Relaxed structures from a DFT study of an ordered monolayer of the phosphonic acid C6H7O3P (R-PO(OH)2 → RPO3H* + H*, R = phenyl, H* on a surface anion) on bare monoclinic ZrO2(001)

They can include metastable forms, forms that only their symmetry keeps from distorting, and reference structures, such as a clean host or a free molecule. Many lattices were held, and may come from another functional. Learned potentials proposed many of the starting structures, and made any amorphous part.

A slab (6 C, 7 H, 19 O, 1 P and 8 Zr atoms), relaxed in rev-vdW-DF2 with the first 6 atoms held:
41
Lattice="5.1277 0 0 0 5.2321 0 0 0 36" pbc="T T F"
O 4.068 3.734 1
O 1.314 1.067 1.239
Zr 2.827 5.001 1.897
Zr 0.121 2.426 2.085
O 1.55 3.726 2.686
O 3.697 1.302 2.989
O 3.969 3.986 3.6
O 0.929 1.581 3.991
Zr 2.508 2.831 4.508
Zr 4.816 0.217 4.834
O 1.252 4.182 5.348
O 3.254 1.309 5.772
O 3.645 3.885 6.215
O 0.501 1.003 6.702
Zr 2.118 4.999 7.177
Zr 4.385 2.391 7.514
O 0.872 3.611 8.023
O 2.836 1.321 8.433
O 3.243 3.973 8.883
O 0.063 1.57 9.376
Zr 1.712 2.757 9.835
Zr 4.046 0.153 10.227
O 0.551 4.215 10.716
H 1.506 0.228 10.923
O 2.204 0.963 10.931
O 3.119 3.413 11.488
O 4.509 1.304 12.043
H 0.36 3.948 12.352
P 3.89 2.593 12.591
H 2.039 0.433 13.225
O 5.009 3.558 13.158
C 2.019 1.147 14.049
C 2.854 2.273 14.014
H 0.491 0.084 15.119
C 1.151 0.954 15.122
C 2.84 3.182 15.084
H 3.494 4.056 15.063
C 1.132 1.865 16.179
C 1.987 2.97 16.166
H 0.443 1.716 17.016
H 1.979 3.683 16.994

A slab (6 C, 7 H, 19 O, 1 P and 8 Zr atoms), relaxed in rev-vdW-DF2 with the first 6 atoms held:
41
Lattice="5.1277 0 0 0 5.2321 0 0 0 36" pbc="T T F"
O 4.068 3.734 1
O 1.314 1.067 1.239
Zr 2.827 5.001 1.897
Zr 0.121 2.426 2.085
O 1.55 3.726 2.686
O 3.697 1.302 2.989
O 3.962 3.983 3.605
O 0.94 1.571 3.969
Zr 2.498 2.835 4.515
Zr 4.815 0.228 4.825
O 1.234 4.176 5.363
O 3.258 1.31 5.78
O 3.63 3.886 6.221
O 0.539 1.073 6.637
Zr 2.108 5.023 7.178
Zr 4.397 2.396 7.514
O 0.806 3.692 8.054
O 2.885 1.317 8.464
O 3.205 3.989 8.854
O 0.279 1.37 9.277
Zr 1.681 2.837 9.831
Zr 4.022 0.237 10.2
O 5.053 3.591 10.752
H 4.335 2.896 10.877
O 3.045 1.868 11
O 2.266 4.503 11.339
O 0.16 0.615 11.953
H 2.76 1.527 12.457
P 1.406 5.152 12.508
H 4.346 3.21 13.009
O 2.35 0.959 13.22
C 5.054 3.168 13.837
C 1.053 4.001 13.839
H 3.967 1.623 14.857
C 4.838 2.279 14.89
C 1.937 3.962 14.932
H 2.809 4.617 14.948
C 0.598 2.236 15.965
C 1.703 3.088 15.991
H 0.428 1.532 16.784
H 2.401 3.062 16.831

A slab (6 C, 7 H, 19 O, 1 P and 8 Zr atoms), relaxed in rev-vdW-DF2 with the first 6 atoms held:
41
Lattice="5.1277 0 0 0 5.2321 0 0 0 36" pbc="T T F"
O 4.068 3.734 1
O 1.314 1.067 1.239
Zr 2.827 5.001 1.897
Zr 0.121 2.426 2.085
O 1.55 3.726 2.686
O 3.697 1.302 2.989
O 3.966 3.989 3.602
O 0.927 1.586 3.991
Zr 2.501 2.841 4.509
Zr 4.807 0.227 4.835
O 1.248 4.193 5.346
O 3.247 1.323 5.781
O 3.64 3.901 6.218
O 0.498 1.014 6.695
Zr 2.108 5.005 7.178
Zr 4.378 2.398 7.513
O 0.866 3.614 8.011
O 2.838 1.313 8.46
O 3.231 3.969 8.893
O 0.071 1.575 9.35
Zr 1.688 2.778 9.848
Zr 4.014 0.195 10.21
O 0.521 4.25 10.678
H 1.5 0.275 10.982
O 2.203 0.999 10.981
O 3.045 3.453 11.526
O 4.575 1.405 11.972
H 0.341 4.035 12.256
P 3.906 2.648 12.564
O 4.99 3.677 13.085
C 3.064 2.222 14.083
H 1.883 4.029 14.171
H 4.18 0.376 14.303
C 2.154 3.103 14.674
C 3.459 1.058 14.761
C 1.59 2.796 15.912
C 2.925 0.782 16.02
H 0.849 3.471 16.349
C 1.977 1.637 16.587
H 3.236 5.111 16.551
H 1.54 1.402 17.561

A slab (6 C, 7 H, 19 O, 1 P and 8 Zr atoms), relaxed in rev-vdW-DF2 with the first 6 atoms held:
41
Lattice="5.1277 0 0 0 5.2321 0 0 0 36" pbc="T T F"
O 4.068 3.734 1
O 1.314 1.067 1.239
Zr 2.827 5.001 1.897
Zr 0.121 2.426 2.085
O 1.55 3.726 2.686
O 3.697 1.302 2.989
O 3.962 3.989 3.606
O 0.935 1.571 3.982
Zr 2.5 2.833 4.51
Zr 4.806 0.229 4.835
O 1.223 4.16 5.37
O 3.263 1.329 5.764
O 3.633 3.906 6.229
O 0.526 1.038 6.686
Zr 2.084 4.979 7.185
Zr 4.403 2.413 7.516
O 0.816 3.691 8.104
O 2.908 1.237 8.435
O 3.231 3.876 8.898
O 0.152 1.629 9.357
Zr 4.079 0.125 10.039
Zr 1.692 2.756 10.02
O 0.878 4.637 10.649
H 1.529 0.125 10.922
O 2.719 1.23 11.006
O 3.559 3.865 11.571
O 0.519 2.399 11.916
H 3.009 1.539 12.514
P 4.45 3.068 12.596
H 1.586 4.9 13.073
O 3.514 1.998 13.28
C 0.907 4.951 13.926
C 4.906 4.121 13.973
H 2.038 1.258 14.913
C 1.167 0.604 14.973
H 3.19 3.507 15.143
C 4.066 4.157 15.099
C 0.321 0.647 16.081
C 4.344 5.027 16.151
H 0.524 1.349 16.895
H 3.681 5.052 17.02

A slab (12 C, 14 H, 54 O, 2 P and 24 Zr atoms), relaxed in rev-vdW-DF2 with the first 18 atoms held:
106
Lattice="-10.2553 5.2321 0 -5.1277 -5.2321 0 0 0 36" pbc="T T F"
O -11.315 -1.499 1
O -6.187 -1.498 1
O -11.315 3.734 1
O -14.069 1.067 1.239
O -8.942 1.067 1.239
O -3.814 1.067 1.239
Zr -12.556 -0.231 1.897
Zr -7.429 -0.231 1.897
Zr -2.301 -0.231 1.897
Zr -5.007 -2.806 2.085
Zr -10.134 2.426 2.085
Zr -5.007 2.426 2.085
O -8.705 -1.506 2.686
O -3.577 -1.506 2.686
O -8.705 3.726 2.686
O -6.558 -3.93 2.989
O -11.686 1.302 2.989
O -6.558 1.302 2.989
O -11.403 -1.246 3.586
O -6.271 -1.23 3.568
O -11.409 3.971 3.598
O -9.314 1.571 3.974
O -4.221 1.626 4.022
O -4.242 -3.612 4.073
Zr -7.724 -2.402 4.485
Zr -2.619 -2.395 4.534
Zr -7.73 2.821 4.486
Zr -10.559 0.216 4.833
Zr -5.435 0.215 4.82
Zr -5.458 -5.059 4.867
O -3.801 -0.925 5.285
O -8.968 4.181 5.323
O -8.981 -1.055 5.351
O -7.025 -3.915 5.791
O -12.141 1.287 5.806
O -6.982 1.319 5.753
O -6.558 -1.348 6.131
O -1.471 -1.379 6.211
O -11.698 -1.343 6.19
O -9.712 1.028 6.652
O -4.756 -4.456 6.805
O -4.689 0.92 6.849
Zr -8.042 -0.146 7.104
Zr -13.268 -0.265 7.172
Zr -3.078 -0.32 7.239
Zr -5.899 -2.876 7.441
Zr -10.979 2.361 7.526
Zr -5.765 2.515 7.539
O -4.013 -2.078 7.633
O -9.303 3.514 8.004
O -9.326 -1.448 8.063
O -7.268 1.348 8.449
O -7.456 -3.949 8.474
O -12.524 1.233 8.54
O -6.885 -1.205 8.697
O -12.075 -1.289 8.804
O -1.725 -1.359 8.851
O -10.027 1.498 9.323
O -5.214 -3.467 9.423
O -4.102 -0.591 9.605
O -5.014 1.975 9.569
Zr -3.461 -2.501 9.731
Zr -8.409 -2.202 9.901
Zr -8.534 2.794 9.892
Zr -1.288 0.229 10.047
Zr -5.958 0.258 9.95
Zr -11.189 0.011 10.11
O -9.506 4.711 10.378
O -9.517 -0.827 10.827
O -7.538 1.243 11.046
O -12.169 1.677 11.147
O -7.791 -3.869 11.183
O -6.684 -1.465 11.217
H -14.292 -0.388 11.29
O -12.381 -1.264 11.397
H -8.191 0.636 11.464
H -3.392 0.818 11.593
O -1.631 -1.136 11.668
O -4.366 -2.438 11.751
O -9.846 2.468 11.825
P -11.334 2.699 12.041
O -5.017 0.053 12.076
H -6.893 3.364 12.072
P -5.44 -1.43 12.19
H -5.266 -3.905 13.71
C -5.983 -1.869 13.837
C -11.751 2.395 13.755
H -2.723 -1.07 13.942
H -10.586 0.567 13.858
H -6.79 0.098 14.234
C -5.803 -3.173 14.318
C -2.339 -1.958 14.448
C -11.254 1.248 14.394
C -6.657 -0.918 14.616
C -6.299 -3.525 15.573
C -11.609 0.982 15.716
C -2.686 -2.228 15.772
H -6.16 -4.542 15.946
C -7.147 -1.274 15.873
H -11.226 0.087 16.211
C -6.97 -2.576 16.349
H -3.355 -1.548 16.306
C -12.453 1.859 16.404
H -7.669 -0.533 16.484
H -7.356 -2.853 17.333
H -12.734 1.645 17.438

A slab (12 C, 14 H, 54 O, 2 P and 24 Zr atoms), relaxed in rev-vdW-DF2 with the first 18 atoms held:
106
Lattice="-10.2553 5.2321 0 -5.1277 -5.2321 0 0 0 36" pbc="T T F"
O -11.315 -1.499 1
O -6.187 -1.498 1
O -11.315 3.734 1
O -14.069 1.067 1.239
O -8.942 1.067 1.239
O -3.814 1.067 1.239
Zr -12.556 -0.231 1.897
Zr -7.429 -0.231 1.897
Zr -2.301 -0.231 1.897
Zr -5.007 -2.806 2.085
Zr -10.134 2.426 2.085
Zr -5.007 2.426 2.085
O -8.705 -1.506 2.686
O -3.577 -1.506 2.686
O -8.705 3.726 2.686
O -6.558 -3.93 2.989
O -11.686 1.302 2.989
O -6.558 1.302 2.989
O -11.421 -1.247 3.599
O -6.278 -1.247 3.583
O -11.415 3.988 3.609
O -4.201 -3.65 4.004
O -9.336 1.587 3.99
O -4.187 1.572 3.976
Zr -7.741 -2.402 4.487
Zr -2.61 -2.409 4.524
Zr -7.754 2.832 4.509
Zr -5.43 -5.023 4.843
Zr -10.593 0.228 4.835
Zr -5.429 0.216 4.824
O -9.01 -1.046 5.31
O -3.867 -1.055 5.354
O -9.009 4.181 5.362
O -6.995 -3.92 5.774
O -12.15 1.302 5.8
O -7 1.301 5.766
O -11.757 -1.356 6.212
O -1.47 -1.364 6.236
O -6.599 -1.344 6.167
O -4.63 -4.233 6.742
O -9.761 1.016 6.675
O -4.6 1.023 6.672
Zr -8.16 -0.236 7.119
Zr -2.961 -0.189 7.143
Zr -13.298 -0.279 7.222
Zr -5.837 -2.79 7.497
Zr -5.898 2.37 7.504
Zr -10.986 2.355 7.583
O -9.438 -1.588 7.973
O -4.247 -1.514 8.038
O -9.393 3.568 8.058
O -7.437 1.265 8.437
O -7.33 -3.922 8.454
O -12.566 1.258 8.533
O -7.052 -1.278 8.755
O -12.13 -1.374 8.854
O -1.849 -1.221 8.91
O -5.023 1.566 9.342
O -5.03 -3.453 9.41
O -10.127 1.481 9.383
Zr -8.62 -2.367 9.804
Zr -3.422 -2.285 9.84
Zr -8.553 2.67 10.017
Zr -11.352 -0.013 10.149
Zr -6.268 0.138 10.064
Zr -1.125 0.354 10.188
O -9.504 4.615 10.487
O -9.766 -1.04 10.707
O -4.494 -0.861 10.779
H -3.582 0.388 11.013
O -2.921 1.165 10.982
O -7.426 1.323 11.063
O -12.402 1.623 11.235
O -7.057 -1.662 11.315
H -14.251 -0.462 11.383
O -12.463 -1.247 11.532
O -1.788 -1.241 11.584
O -10.006 2.37 11.881
O -5.633 -3.713 12.022
P -11.484 2.625 12.078
H -6.842 3.342 12.077
P -6.403 -2.469 12.484
H -4.8 -1.094 12.521
O -5.411 -1.472 13.225
H -8.678 -0.955 13.411
H -13.847 1.529 13.421
C -7.677 -2.863 13.669
C -11.903 2.41 13.806
C -8.698 -1.93 13.906
H -1.812 0.37 14.037
C -13.14 1.869 14.182
C -2.592 1.101 14.262
H -10.021 3.237 14.485
C -9.763 -2.278 14.738
C -10.994 2.839 14.786
H -10.566 -1.559 14.918
C -3.661 0.76 15.09
C -4.684 1.685 15.323
H -3.71 -0.238 15.53
C -13.47 1.77 15.534
H -4.184 -3.876 15.825
H -5.531 1.407 15.953
C -11.334 2.742 16.135
C -12.572 2.21 16.509
H -10.628 3.077 16.898
H -12.834 2.135 17.567

A slab (12 C, 14 H, 54 O, 2 P and 24 Zr atoms), relaxed in rev-vdW-DF2 with the first 18 atoms held:
106
Lattice="-10.2553 5.2321 0 -5.1277 -5.2321 0 0 0 36" pbc="T T F"
O -11.315 -1.499 1
O -6.187 -1.498 1
O -11.315 3.734 1
O -14.069 1.067 1.239
O -8.942 1.067 1.239
O -3.814 1.067 1.239
Zr -12.556 -0.231 1.897
Zr -7.429 -0.231 1.897
Zr -2.301 -0.231 1.897
Zr -5.007 -2.806 2.085
Zr -10.134 2.426 2.085
Zr -5.007 2.426 2.085
O -8.705 -1.506 2.686
O -3.577 -1.506 2.686
O -8.705 3.726 2.686
O -6.558 -3.93 2.989
O -11.686 1.302 2.989
O -6.558 1.302 2.989
O -11.413 -1.24 3.594
O -6.278 -1.239 3.595
O -11.407 3.975 3.594
O -4.206 -3.644 4.014
O -9.328 1.585 3.984
O -4.218 1.609 4.019
Zr -7.743 -2.393 4.501
Zr -2.606 -2.412 4.509
Zr -7.741 2.829 4.498
Zr -5.438 -5.038 4.839
Zr -10.572 0.226 4.84
Zr -5.439 0.216 4.84
O -8.988 -1.022 5.324
O -3.831 -0.998 5.291
O -8.989 4.174 5.346
O -7.01 -3.924 5.772
O -12.149 1.299 5.808
O -6.995 1.324 5.778
O -1.456 -1.375 6.211
O -11.724 -1.344 6.202
O -6.603 -1.34 6.198
O -4.67 -4.321 6.728
O -9.74 1.035 6.68
O -4.664 0.931 6.788
Zr -3.015 -0.298 7.167
Zr -13.265 -0.248 7.184
Zr -8.123 -0.183 7.152
Zr -5.894 -2.873 7.468
Zr -5.859 2.422 7.52
Zr -10.992 2.385 7.574
O -4.147 -1.829 7.822
O -9.374 -1.546 7.984
O -9.354 3.59 8.057
O -7.471 -3.974 8.439
O -12.525 1.243 8.537
O -7.351 1.277 8.474
O -12.085 -1.318 8.83
O -6.93 -1.298 8.872
O -1.82 -1.332 8.893
O -5.15 -3.534 9.35
O -10.034 1.528 9.357
O -5.085 1.808 9.482
Zr -3.486 -2.48 9.817
Zr -8.533 -2.379 9.853
Zr -8.566 2.846 9.939
Zr -11.176 0.001 10.117
Zr -6.039 0.134 10.053
Zr -1.305 0.305 10.124
O -4.175 -0.641 10.163
O -9.516 4.73 10.457
O -9.553 -0.92 10.785
O -7.546 -3.61 11.083
O -7.449 1.35 11.106
O -12.131 1.685 11.174
H -14.313 -0.358 11.371
O -12.385 -1.19 11.46
O -4.405 -2.775 11.826
O -1.638 -1.132 11.777
O -6.269 -0.959 11.879
H -7.93 0.97 11.867
O -9.819 2.506 11.856
H -6.796 3.379 12.008
P -11.316 2.687 12.089
P -5.139 -1.697 12.636
H -3.243 -0.608 12.662
H -7.762 -2.836 13.23
O -4.087 -0.63 13.187
H -12.4 0.314 13.411
C -11.67 2.314 13.805
C -7.148 -2.916 14.129
C -5.836 -2.417 14.123
C -12.151 1.052 14.179
H -11.03 4.271 14.498
C -11.379 3.275 14.787
C -7.648 -3.541 15.272
C -5.033 -2.542 15.266
H -4.015 -2.146 15.263
H -3.536 1.29 15.264
C -12.317 0.746 15.53
H -12.695 -0.238 15.819
C -11.553 2.962 16.135
C -6.847 -3.661 16.411
C -5.543 -3.161 16.408
C -12.012 1.695 16.507
H -11.331 3.714 16.895
H -7.245 -4.142 17.309
H -4.916 -3.248 17.299
H -12.138 1.451 17.565

A slab (12 C, 14 H, 54 O, 2 P and 24 Zr atoms), relaxed in rev-vdW-DF2 with the first 18 atoms held:
106
Lattice="-10.2553 5.2321 0 -5.1277 -5.2321 0 0 0 36" pbc="T T F"
O -11.315 -1.499 1
O -6.187 -1.498 1
O -11.315 3.734 1
O -14.069 1.067 1.239
O -8.942 1.067 1.239
O -3.814 1.067 1.239
Zr -12.556 -0.231 1.897
Zr -7.429 -0.231 1.897
Zr -2.301 -0.231 1.897
Zr -5.007 -2.806 2.085
Zr -10.134 2.426 2.085
Zr -5.007 2.426 2.085
O -8.705 -1.506 2.686
O -3.577 -1.506 2.686
O -8.705 3.726 2.686
O -6.558 -3.93 2.989
O -11.686 1.302 2.989
O -6.558 1.302 2.989
O -6.281 -1.259 3.592
O -11.396 -1.227 3.564
O -11.401 3.987 3.587
O -4.197 -3.649 3.992
O -9.351 1.629 4.026
O -4.249 1.631 4.081
Zr -7.745 -2.393 4.533
Zr -2.598 -2.412 4.485
Zr -7.719 2.829 4.482
Zr -5.431 -5.022 4.84
Zr -10.563 0.215 4.824
Zr -5.46 0.171 4.863
O -3.822 -1.027 5.299
O -8.921 -0.916 5.282
O -8.967 4.188 5.329
O -7.019 -3.944 5.814
O -12.117 1.318 5.761
O -7.021 1.316 5.795
O -11.676 -1.351 6.12
O -6.589 -1.378 6.197
O -1.439 -1.352 6.197
O -4.615 -4.258 6.689
O -4.761 0.756 6.818
O -9.817 0.918 6.859
Zr -13.171 -0.167 7.106
Zr -8.193 -0.311 7.236
Zr -3.021 -0.281 7.166
Zr -5.871 2.365 7.433
Zr -5.865 -2.876 7.52
Zr -10.914 2.498 7.549
O -9.117 -2.079 7.621
O -4.145 -1.785 7.921
O -9.299 3.715 8.031
O -12.375 1.288 8.464
O -7.444 1.298 8.486
O -7.408 -4.027 8.57
O -11.998 -1.233 8.675
O -6.88 -1.359 8.821
O -1.828 -1.308 8.827
O -4.959 -3.677 9.368
O -5.204 1.809 9.423
O -9.288 -0.568 9.589
O -10.14 2.013 9.621
Zr -8.601 -2.459 9.755
Zr -8.312 2.878 9.815
Zr -3.517 -2.299 9.949
Zr -11.111 0.27 9.944
Zr -1.016 0.062 10.072
Zr -6.281 0.161 10.062
O -4.476 -0.597 10.307
O -9.415 4.494 10.775
O -12.709 1.302 11.048
H -13.918 -0.005 11.06
O -7.101 -3.58 11.183
O -11.869 -1.462 11.19
O -7.732 1.337 11.192
O -2.104 -1.164 11.431
H -8.45 0.785 11.593
O -6.853 -1.174 11.652
O -9.538 -2.387 11.755
O -4.787 -2.772 11.912
H -12.519 1.559 11.971
P -6.28 -2.544 12.081
H -2.663 -0.733 12.106
O -10.261 0.08 12.095
P -10.643 -1.417 12.189
H -5.392 1.284 13.586
C -6.76 -2.829 13.783
C -11.187 -1.905 13.821
H -5.695 -4.716 13.916
H -7.906 -1.005 13.936
C -5.9 1.998 14.24
H -11.93 0.06 14.336
C -6.342 -4.001 14.434
C -7.58 -1.911 14.452
C -11.819 -0.978 14.661
C -6.375 1.6 15.488
C -6.751 -4.251 15.743
C -7.98 -2.164 15.765
H -6.249 0.564 15.811
C -12.29 -1.38 15.911
H -1.302 0.067 16.247
H -8.632 -1.453 16.278
C -7.006 2.526 16.323
C -7.57 -3.333 16.408
H -12.779 -0.656 16.567
H -7.375 2.213 17.303
H -7.895 -3.535 17.431

A slab (12 C, 14 H, 54 O, 2 P and 24 Zr atoms), relaxed in rev-vdW-DF2 with the first 18 atoms held:
106
Lattice="-10.2553 5.2321 0 -5.1277 -5.2321 0 0 0 36" pbc="T T F"
O -11.315 -1.499 1
O -6.187 -1.498 1
O -11.315 3.734 1
O -14.069 1.067 1.239
O -8.942 1.067 1.239
O -3.814 1.067 1.239
Zr -12.556 -0.231 1.897
Zr -7.429 -0.231 1.897
Zr -2.301 -0.231 1.897
Zr -5.007 -2.806 2.085
Zr -10.134 2.426 2.085
Zr -5.007 2.426 2.085
O -8.705 -1.506 2.686
O -3.577 -1.506 2.686
O -8.705 3.726 2.686
O -6.558 -3.93 2.989
O -11.686 1.302 2.989
O -6.558 1.302 2.989
O -11.412 -1.261 3.607
O -6.292 -1.237 3.61
O -11.409 3.99 3.586
O -4.21 -3.635 3.999
O -9.312 1.565 3.971
O -4.203 1.584 3.998
Zr -7.747 -2.406 4.516
Zr -2.621 -2.391 4.492
Zr -7.742 2.817 4.514
Zr -5.448 -5.008 4.834
Zr -10.547 0.204 4.821
Zr -5.452 0.23 4.845
O -3.876 -1.021 5.334
O -8.984 4.204 5.314
O -9.013 -1.09 5.383
O -12.113 1.305 5.746
O -7.014 -3.922 5.796
O -7.011 1.3 5.784
O -6.609 -1.354 6.229
O -1.491 -1.341 6.162
O -11.727 -1.365 6.259
O -9.709 1.016 6.632
O -4.643 -4.235 6.711
O -4.638 1.026 6.745
Zr -13.277 -0.245 7.16
Zr -8.117 -0.227 7.186
Zr -3.029 -0.236 7.163
Zr -10.984 2.382 7.418
Zr -5.882 -2.84 7.554
Zr -5.842 2.419 7.608
O -9.41 3.622 7.929
O -4.241 -1.656 7.977
O -9.398 -1.54 8.139
O -12.524 1.314 8.395
O -7.462 -3.93 8.5
O -7.374 1.284 8.468
O -1.849 -1.305 8.781
O -6.975 -1.251 8.897
O -12.175 -1.269 8.962
O -10.118 1.495 9.216
O -5.059 -3.653 9.413
O -4.98 1.614 9.513
Zr -3.379 -2.54 9.798
Zr -8.635 2.776 9.827
Zr -8.464 -2.446 9.882
Zr -1.041 0.018 10.121
Zr -11.415 0.302 10.149
Zr -6.338 0.318 10.301
O -4.494 -0.96 10.607
O -9.695 4.239 10.667
O -10.06 -1.16 10.914
O -13.019 1.121 10.935
O -7.532 1.708 11.071
O -7.438 -3.91 11.176
O -1.97 -1.624 11.435
O -7.562 -1.241 11.412
H -4.296 -0.758 11.55
H -9.619 -0.825 11.724
O -10.584 1.605 11.851
H -6.981 -3.479 11.991
P -11.471 2.689 12.476
O -5.837 0.005 12.555
P -6.75 -1.209 12.807
H -13.19 1.499 12.931
O -6.158 -2.579 13.03
H -8.625 2.87 13.052
O -12.582 2.086 13.445
C -10.538 3.735 13.576
C -9.144 3.615 13.66
H -8.748 -2.879 14.059
C -7.986 -0.845 14.06
C -0.958 -0.534 14.34
H -2.045 -0.434 14.262
H -7.449 1.231 14.255
C -8.857 -1.87 14.469
C -13.56 -0.777 14.514
H -12.471 -0.854 14.569
C -8.126 0.443 14.591
C -5.366 -4.928 15.191
C -14.234 0.18 15.281
C -9.858 -1.602 15.401
C -9.125 0.705 15.531
H -10.532 -2.402 15.718
H -5.888 -4.159 15.763
C -9.989 -0.315 15.934
H -13.668 0.853 15.928
H -9.236 1.712 15.94
H -10.77 -0.107 16.67

A slab (48 O and 24 Zr atoms), relaxed in rev-vdW-DF2 with the first 18 atoms held:
72
Lattice="-10.2553 5.2321 0 -5.1277 -5.2321 0 0 0 36" pbc="T T F"
O -11.315 -1.499 1
O -6.187 -1.498 1
O -11.315 3.734 1
O -14.069 1.067 1.239
O -8.942 1.067 1.239
O -3.814 1.067 1.239
Zr -12.556 -0.231 1.897
Zr -7.429 -0.231 1.897
Zr -2.301 -0.231 1.897
Zr -5.007 -2.806 2.085
Zr -10.134 2.426 2.085
Zr -5.007 2.426 2.085
O -8.705 -1.506 2.686
O -3.577 -1.506 2.686
O -8.705 3.726 2.686
O -6.558 -3.93 2.989
O -11.686 1.302 2.989
O -6.558 1.302 2.989
O -6.289 -1.254 3.596
O -11.425 -1.242 3.593
O -11.416 3.973 3.643
O -4.167 1.543 3.939
O -4.182 -3.696 3.966
O -9.323 1.569 3.985
Zr -2.605 -2.452 4.535
Zr -7.747 -2.422 4.481
Zr -7.759 2.829 4.513
Zr -10.594 0.227 4.837
Zr -5.425 0.223 4.799
Zr -5.384 -5.049 4.85
O -9.044 -1.095 5.364
O -3.902 -1.108 5.373
O -9.053 4.088 5.486
O -6.957 -3.96 5.731
O -12.187 1.211 5.706
O -6.969 1.298 5.719
O -11.731 -1.356 6.171
O -6.641 -1.375 6.191
O -1.487 -1.415 6.333
O -4.513 1.105 6.591
O -4.542 -4.132 6.68
O -9.714 1.112 6.722
Zr -2.987 -0.216 7.097
Zr -8.198 -0.286 7.154
Zr -13.205 -0.202 7.23
Zr -5.859 -2.823 7.451
Zr -5.879 2.375 7.454
Zr -10.811 2.458 7.804
O -4.422 -1.367 8.081
O -9.594 -1.395 8.164
O -7.293 -3.996 8.337
O -7.265 1.109 8.304
O -9.58 4.084 8.448
O -12.255 1.151 8.451
O -12.166 -1.509 8.707
O -7.047 -1.411 8.899
O -2.014 -1.341 9.08
O -4.961 1.522 9.334
O -4.856 -3.598 9.368
O -9.956 1.676 9.565
Zr -10.799 -0.222 9.843
Zr -8.418 -2.68 9.881
Zr -3.786 -2.031 9.857
Zr -0.881 0.113 10.054
Zr -6.416 0.329 10.069
Zr -8.453 3.262 10.292
O -9.248 -1.143 10.801
O -4.942 -0.9 10.888
O -7.355 -3.989 10.991
O -12.298 -0.522 11.038
O -7.453 1.649 11.048
O -10.018 4.225 11.176
